First-principles data

Crystal & Symmetry & Case & Functional & Result \\
\hline
In$_6$As$_5$N & P31m & Al$_{\mathrm{In}}$ defect (site 2 of 3), 1 in 18 & DFT-r2SCAN & lattice constant a 7.207 Å; lattice constant c 6.793 Å; mean distance from the doped site to its nearest neighbour 1.894 Å; change in volume per atom -1.538 % \\
SnWO$_5$ & Cm & - & DFT-r2SCAN & lattice constant a 12.54 Å; lattice constant b 7.160 Å; lattice constant c 7.138 Å \\
Co$_2$Ni$_2$Si$_7$Ge & Fmm2 & - & DFT-PBE & lattice constant a 7.672 Å; lattice constant b 7.698 Å; lattice constant c 10.83 Å \\
LaRh$_3$B & Pm$\bar{3}$m & P$_{\mathrm{B}}$ defect, 1 in 8 & DFT-r2SCAN & lattice constant a 4.285 Å; mean distance from the doped site to its 6 nearest neighbours 2.237 Å; change in volume per atom 1.959 % \\